First-principles data

crystal, symmetry, functional, hole mass (harmonic mean over directions) [m_e]
CdZnSeS, P3m1, PBE, 0.271
Sc2GaN3, Immm, PBE, 0.430